Simulation summary

cyclo[C(CHCH)CHCHCHCH]* + O* → cyclo[C(CHC)CHCHCHCH]* + OH* on Ru(10-11) by optB88-vdW//rev-vdW-DF2 (remark: the same calculation in rev-vdW-DF2 missed its lab check) -> energy barrier measured from the isolated adsorbed reactants 1.41 eV
elementary step CHCHCHCHCHO* + O* → CHCCHCHCHO* + OH* on Mo(110) by rev-vdW-DF2 (remark: this method missed its lab check) -> energy barrier measured from the isolated adsorbed reactants 1.65 eV
surface reaction hfac(ads) + H2O2(ads) → Hhfac(ads) + OOH(ads) on Ir(111), Hhfac: hexafluoroacetylacetone (enol), hfac: hexafluoroacetylacetonate by RPBE//rev-vdW-DF2 (remark: a lower minimum lies just before the saddle; the top lies below the separated reactants or products) -> energy barrier measured from the isolated adsorbed reactants -0.17 eV
elementary step CH3C(O)O* + O* → CH2C(O)O* + OH* on Rh(211) by rev-vdW-DF2 (remark: this method missed its lab check) -> energy barrier measured from the isolated adsorbed reactants 1.55 eV
reaction MoF* + H* → Mo* + HF* on Si-terminated hexagonal MoSi2(10-11) by optB88-vdW//rev-vdW-DF2 (remark: the same calculation in rev-vdW-DF2 missed its lab check; the saddle is only one stage's, and another may be higher; DFT didn't follow the whole path) -> energy barrier measured from the isolated adsorbed reactants 2.11 eV
the reaction Ti(N(CH3)2)3(Cp)* + H* → Ti(N(CH3)2)3* + CpH* on Al-terminated Al3Ti(110) by RPBE//rev-vdW-DF2 (remark: only an estimate, as no saddle converged) -> energy barrier measured from the isolated adsorbed reactants 2.06 eV
surface reaction NH2* + O* → NH* + OH* on the Si-terminated (112) surface of tetragonal WSi2 by optB88-vdW//rev-vdW-DF2 (remark: the same calculation in rev-vdW-DF2 missed its lab check; the surface itself rearranges) -> energy barrier measured from the isolated adsorbed reactants 1.21 eV
the reaction AlCl* + H* → Al* + HCl* on Al-terminated Al3Ta(110) by optB88-vdW//rev-vdW-DF2 (remark: the same calculation in rev-vdW-DF2 missed its lab check; probably too high; only an estimate, as no saddle converged) -> energy barrier measured from the isolated adsorbed reactants 1.18 eV
elementary step MoI4* + SiH3* → MoI3* + SiH3I* on Si-terminated Mo3Si(110) by r2SCAN+rVV10//rev-vdW-DF2 (remark: the same calculation in rev-vdW-DF2 missed its lab check; a lower minimum lies just before the saddle; only an estimate, as no saddle converged) -> energy barrier measured from the isolated adsorbed reactants 1.15 eV